First-principles data

interstitial Al in a-SiCN:H with 21 at.% H, charge +3, Fermi level at mid-gap, mean over cells' lowest sites by DD-PBE0 on r2SCAN geometries (remark: not checked against measurements; the glass is a bond-switching model; the guest binds to a flaw of the glass in some cells) => formation energy with μ_Al set to the energy of an isolated Al atom -2.36 eV
TiAlN2 (I41/amd), W on Ti's site, an ordered alloy by DFT-r2SCAN (remark: not checked against measurements) => E_sol(W), μ_W = E_bulk(W), μ_Ti = E_bulk(Ti) 3.55 eV